Task: estimate the WC result for Pt<sub>Ir</sub> in trigonal IrAl<sub>6</sub>Si<sub>2</sub> (P31m) (sublattice concentration 1/6) (remark: doubtful: it includes the strain energy of another functional's geometry).
Answer: substitution energy E<sub>sub</sub> -0.02 eV